A freestanding nanowire (growth direction [100], diameter 0.93 nm) of ruthenium monosilicide (Pm-3m) (16 atoms/cell, cell formula Ru8Si8, 300 K, I ∥ wire axis) was studied in PBEsol on rescaled r2SCAN geometries (remark: not checked against measurements; functionals differ widely on its moments; its moments gain little, and may vanish with more k-points), where its ballistic conductance at E − EF = -0.2 eV equals 8.26 G₀, its ballistic conductance at E − EF = -0.1 eV equals 8.54 G₀, its ballistic conductance at E − EF = +0.1 eV equals 5.64 G₀ and its ballistic conductance at E − EF = +0.2 eV equals 6.00 G₀. A freestanding nanowire (growth direction [10-10], diameter 0.48 nm) of osmium (P63/mmc) (6 atoms per unit cell, T = 300 K, transport along the wire axis) was studied in RPBE on rescaled r2SCAN geometries (remark: not checked against measurements), where its ballistic conductance at E − EF = -0.2 eV equals 2.60 G₀, its ballistic conductance at E − EF = -0.1 eV equals 2.87 G₀, its ballistic conductance at E − EF = +0.1 eV equals 3.44 G₀ and its ballistic conductance at E − EF = +0.2 eV equals 2.64 G₀.